DFT results

PBEsol on HSE06 geometries predicts that As on Si's site next to interstitial N in 4H-SiC (P63mc) (4H polytype, charge +1, spin 1/2, on the quasi-cubic site of Si, about C1 symmetry, nucleus: C with 3 Si at 1.87 to 1.92 Å and 1 As at 1.89 Å, 2.84 Å from the atom with the most spin) has an A$_{iso}$(¹³C) of 12.8 MHz, a dipolar ¹³C hyperfine coupling constant T (A∥ = a$_{iso}$ + 2T) of 3.08 MHz and a Voronoi atomic spin population ρ of 0.028 electrons.
DD-PBE0 on HSE06 geometries predicts that O on C's site in C (Fd-3m) (charge +1, spin 1/2, about C3v symmetry, nucleus: C with 4 C at 1.53 to 1.54 Å, 3.71 Å from the atom with the most spin, mean of 3 alike) has an A$_{iso}$(¹³C) of 11.0 MHz, a dipolar ¹³C hyperfine coupling constant T (A∥ = a$_{iso}$ + 2T) of 1.41 MHz and a Voronoi atomic spin population ρ of 0.010 electrons.